{"formula": "CH₃NH₂ on a tetragonal MoSi₂(110) surface terminated by both Mo and Si atoms", "xc": "RPBE//rev-vdW-DF2", "remark": "the same calculation in rev-vdW-DF2 missed its lab check on binding energies", "harmonic free energy of adsorption at 10 Pa (200 °C) [eV]": 0.57, "harmonic free energy of adsorption at 10 Pa (300 °C) [eV]": 0.81, "harmonic free energy of adsorption at 10 Pa (400 °C) [eV]": 1.05}
{"formula": "Zn(C₂H₅)(hfac)* on Cu(111)", "case": "hfac: hexafluoroacetylacetonate", "xc": "r2SCAN+rVV10//rev-vdW-DF2", "remark": "the same calculation in rev-vdW-DF2 missed its lab check on binding energies", "harmonic free energy of adsorption at 10 Pa (200 °C) [eV]": -0.22, "harmonic free energy of adsorption at 10 Pa (300 °C) [eV]": 0.06, "harmonic free energy of adsorption at 10 Pa (400 °C) [eV]": 0.34}
{"formula": "PF3 adsorbed on Si-terminated Mo3Si(110)", "xc": "r2SCAN+rVV10//rev-vdW-DF2", "remark": "the same calculation in rev-vdW-DF2 missed its lab check on binding energies", "harmonic free energy of adsorption at 10 Pa (200 °C) [eV]": -0.40, "harmonic free energy of adsorption at 10 Pa (300 °C) [eV]": -0.16, "harmonic free energy of adsorption at 10 Pa (400 °C) [eV]": 0.09}
{"formula": "SiCl3CH3 adsorbed on W(110)", "xc": "optB88-vdW//rev-vdW-DF2", "remark": "the same calculation in rev-vdW-DF2 missed its lab check on binding energies", "harmonic free energy of adsorption at 10 Pa (200 °C) [eV]": 0.53, "harmonic free energy of adsorption at 10 Pa (300 °C) [eV]": 0.77, "harmonic free energy of adsorption at 10 Pa (400 °C) [eV]": 1.01}